Calculations on planar-constrained hexagonal h-GaN with 16.7% of the cations replaced by B (+3% biaxial strain relative to the wurtzite phase's (0001) plane, one Ga$_{40}$B$_{8}$N$_{48}$ SQS cell) with HSE06 on r2SCAN+rVV10 geometries (remark: not checked against measurements) yield an energy relative to the wurtzite film of 361.3 meV per formula unit. Calculations on gaseous MoI (name: molybdenum monoiodide) with ωB97M-V without VV10//ωB97X-D3(BJ) yield a total dipole moment of 5.25 D.